First-principles data

compound  system  method  remark  core-level C 1s binding-energy shift (relative to C bonded to 3 H and C in gaseous EtCOOH) [eV]
OH-terminated amorphous SiO2 (4.1 OH nm⁻²)  C atom (in a molecule with no bond to the surface; bonded to 3 H and C) of intact adsorbed EtCOOH, coverage = 0.69/nm2  HSE06 ΔSCF on r2SCAN+rVV10 geometries  not checked against measurements; one small patch, and a learned potential made the glass; the surface is metastable, as it has a lower form  -0.97